DFT results

compound; symmetry; system; theory; remark; principal ²⁷Al hyperfine coupling of smallest magnitude [MHz]; intermediate-magnitude principal component of A(²⁷Al) [MHz]; aluminum-27 A-tensor principal value with the largest magnitude [MHz]
wurtzite AlN; P63mc; Cl on N's site, charge -1, spin 1/2, about Cs symmetry, nucleus: Al with 4 N at 1.92 to 2.03 Å, 2.69 Å from the atom with the most spin; HSE; the isotropic part lacks core polarization; -24.9; -25.5; -32.6
θ-alumina; C2/m; H interstitial (H_i), charge 0, spin 1/2, about Cs symmetry, nucleus: Al with 4 O at 1.76 to 1.82 Å and 1 H at 1.98 Å, 1.98 Å from the atom with the most spin, mean of 2 alike; HSE; "this charge is never the stable one; the isotropic part lacks core polarization"; -5.41; -5.52; 14.9
alpha-quartz SiO2; P3221; Al on Si's site, charge +1, spin 1, about C2 symmetry, nucleus: Al with 4 O at 1.67 to 1.80 Å, part of the defect, 1.8 Å from the atom with the most spin; HSE; "HSE06, which gave the structure, may spread the hole too far; the isotropic part lacks core polarization"; -25.2; -25.7; -27.7